Simulation summary

CH$_{3}$CHCH$_{2}$/Ti$_{5}$Si$_{3}$(0001) with mixed Si/Ti termination | detailed balance with unit sticking on optB88-vdW//rev-vdW-DF2 (remark: the same calculation in rev-vdW-DF2 missed its lab check on binding energies; the program warned about an electronic state) | log10 k$_{des}$(200 °C) in s⁻¹ -1.5 | log10 k$_{des}$(300 °C) in s⁻¹ 1.8 | log10 k$_{des}$(400 °C) in s⁻¹ 4.1
reaction Si2H6* → 2 SiH3* on Ni/Si-terminated NiSi(111) precovered with 1.3 iPr-amd per nm², 1.54 nm² cell, iPr-amd: N,N'-diisopropylacetamidinate | harmonic transition-state theory on optB88-vdW//rev-vdW-DF2 (remark: the same calculation in rev-vdW-DF2 missed its lab check on clean surfaces' barriers) | log10 k$_{b}$ (s⁻¹ per site, unit coverages) at 300 °C -5.0
amorphous HfO$_{2}$ surface with F at an areal density of 6.7 atoms/nm², W atom (bonded to 6 F, and to O of the surface) of intact adsorbed WF6, θ = 0.84 nm⁻² | r2SCAN+rVV10 (remark: one small patch, and a learned potential made the glass; the surface is metastable, as it has a lower form; a bond of the surface opens) | shortest W-F bond distance 1.83 Å | longest W–F bond 2.11 Å | r(W_ads–O_surf) 1.80 Å | vertical distance above the highest heavy atom of the adsorbate-free surface -0.9 Å
gas-phase ligand-exchange reaction WO2Cl2 + SiH2Cl2 → WH(O)2Cl + SiHCl3 | r2SCAN-D4//ωB97X-D3(BJ) (remark: not checked against measurements) | enthalpy of the singlet transition state relative to the separated reactants at 298 K 97.7 kJ mol⁻¹
a-In-Zn-O (cation ratio In:Zn = 1:2), O atom (bonded to 1 In and 3 Zn; 3.62 Å from the defect) at interstitial H (charge +1; as a hydroxyl; nearest metals Zn at 2.5 Å, Zn at 2.6 Å, Zn at 2.6 Å, Zn at 2.7 Å and Zn at 2.9 Å) | r²SCAN (remark: not checked against measurements; a learned potential made the glass; without the cell's charged background, about 0.2 eV higher per unit of positive charge; with the core hole its sign may differ) | initial-state O 1s core-level binding energy shift relative to the O average in the defect-free film 0.14 eV | initial-state chemical shift of the O 1s XPS binding energy from the same atom's defect-free value 0.11 eV
splitting of surface-bound CH$_{3}$CH$_{2}$I into surface-bound CH$_{2}$CH$_{2}$I and H on the molybdenum (110) surface already carrying 2.3 cyclopentadienyl ligands per square nanometer, cell cross-section 1.75 nm^2 | rev-vdW-DF2 (remark: this method missed its lab check on clean surfaces' barriers; the saddle is mainly another motion than the bond's breaking; further bonds break past the saddle) | activation barrier relative to the adsorbed reactant 0.14 eV
vapor-phase exchange reaction of SiH(CH$_{3}$)$_{2}$(N(CH$_{3}$)$_{2}$) with SiH$_{4}$ producing SiH$_{2}$(CH$_{3}$)(N(CH$_{3}$)$_{2}$) and SiH$_{3}$CH$_{3}$ | ωB97M-V//ωB97X-D3(BJ) (remark: not checked against measurements) | enthalpy of the singlet transition state relative to the separated reactants at 298 K 257.7 kJ mol⁻¹
a-In-Ga-O (cation ratio In:Ga = 1:2), In atom (bonded to 4 O; to 5 O without the defect; 2.73 Å from the defect) at an O vacancy holding one H (charge +1; as H on metal; the missing O was bonded to 2 In and 1 Ga; nearest metals Ga at 1.9 Å, In at 2.7 Å, Ga at 3.0 Å, Ga at 3.2 Å and In at 3.2 Å) | LAK on r2SCAN geometries (remark: such values missed their lab check, which had only other elements; a learned potential made the glass; the sign means little, as η is near 1) | ¹¹⁵In C_Q 283 MHz